rev-vdW-DF2 on r2SCAN+rVV10 geometries run on SrTiO3 with an amorphous structure, reaction Ti-O + HF → Ti-F + H-O of one molecule with one Ti-O bond, mean value for 3 representative bonds (remark: the same calculation in r2SCAN+rVV10 missed its lab check on reaction energies; a learned potential made the glass; the search is unsure in glasses with a metal; many such bonds gave no path; at some sites the attacked bond doesn't fully break) finished: product-state energy with the free molecule plus empty glass as the zero of energy (negative = more stable) = -0.77 eV
RPBE//rev-vdW-DF2 run on reaction SiH3CH3* → SiH2CH3* + H* on Si-terminated CoSi2(111) precovered with 1.8 PF3 per nm², slab cell with a surface area of 1.12 nm² (remark: not checked against measurements) finished: ΔrE for separately adsorbed species = -0.58 eV
HSE06-D3(BJ)//r2SCAN+rVV10 run on otherwise clean GaN(10-10), with one Sc atom in the nearest like top site that isn't bonded to the site, reaction CH3* + H* → CH4(g) (recombinative desorption) at two bonded surface atoms (Ga-CH3 and N-H), 1.32 nm² cell (remark: not checked against measurements) finished: overall reaction energy, products separated = 1.77 eV, energy change of reaction up to the adsorbed products = 1.25 eV, desorption energy E_des (gaseous product) = 0.52 eV
RPBE//rev-vdW-DF2 run on reaction cyclo[C(CH3)CH2CH2CHCH]* → MeCpH* + H* on Hf/N-terminated HfN(100), MeCpH: 1-methylcyclopentadiene (remark: not checked against measurements) finished: ΔrE for separately adsorbed species = 0.03 eV
rev-vdW-DF2 run on reaction MoBr* + H* → Mo* + HBr* on Si-terminated hexagonal MoSi2(10-11) (remark: this method puts whole depositions too far uphill) finished: ΔrE for separately adsorbed species = 2.32 eV
optB88-vdW//rev-vdW-DF2 run on transfer of the cyclic CCHCHCHCH ligand from adsorbed Rh(cyclo[CCHCHCHCH])(C2H4)2 to the Rh(100) surface, giving Rh(C2H4)2* and cyclo[CCHCHCHCH]* (remark: this method puts whole depositions too far uphill; an adsorbate's ring lies on the surface, and has nearly left its metal) finished: ΔrE for separately adsorbed species = 0.18 eV
RPBE//rev-vdW-DF2 run on SiF3CH3* fragmentation step giving CH3* + SiF3* on an Pt(111) slab (remark: not checked against measurements) finished: ΔrE for separately adsorbed species = -0.41 eV
r2SCAN on r2SCAN+rVV10 geometries run on amorphous SiBCN with 8% H (modelled as Si28B24N54C8H10), reaction Si-C + CH3OH → Si-OCH3 + H-C of one molecule with one Si-C bond, mean over 3 typical bonds (remark: the same calculation in r2SCAN+rVV10 missed its lab check on reaction energies; the glass is a bond-switching model; this glass's gap and easiest reactions may be those of defects; many such bonds gave no path; at some sites the attacked bond doesn't fully break) finished: product-state energy with the free molecule plus empty glass as the zero of energy (negative = more stable) = 3.30 eV